Tantalum at an interstitial site (Ta_i) in BiSbTe3 [P2/m] (alloy with ordered site occupancies) was studied in r2SCAN+rVV10 with HSE06 band edges (remark: an unsure finite-size correction; a lower state may be missing; a charge may not be stable; such peaks were too low in GaN; this method missed its lab check on levels), where its free-to-bound emission peak (radiative hole capture, initial q = +2) equals 0.26 eV.